Task: estimate the PBEsol on r²SCAN+rVV10 geometries result for a free-standing (100) film of 6 cation layers cut from monoclinic (P21/c) Hf0.5Zr0.5O2 (Hf and Zr in alternate planes, with 3 H2O taken up on each face per 27 Å² cell) (remark: the same calculation in r2SCAN+rVV10 missed its lab check).
Answer: specific surface energy (mean of both faces, relative to the crystal and free H2O at 0 K) -0.5 J/m² and energy of adsorption on the initially bare film, per H<sub>2</sub>O (negative when energetically favoured) -1.255 eV

Task: estimate the PBEsol on r²SCAN+rVV10 geometries result for a freestanding HfO<sub>2</sub> membrane with (001) faces and 2 cation layers, derived from the polar oIII polymorph (Pca2_1) (polar axis: c, cell area: 26 Å², adsorbed H<sub>2</sub>O: 2 per face, H⁺ moved from positive to negative face: 1) (remark: not checked against measurements).
Answer: specific surface energy (mean of both faces, relative to the crystal and free H2O at 0 K) -0.3 J/m², E − E<sub>ref</sub> (ref.: bulk monoclinic P21/c with isolated H<sub>2</sub>O at 0 K) -158.2 meV per cation and energy of the uncleaved crystal above the bulk monoclinic phase (space group P21/c) 60.0 meV per cation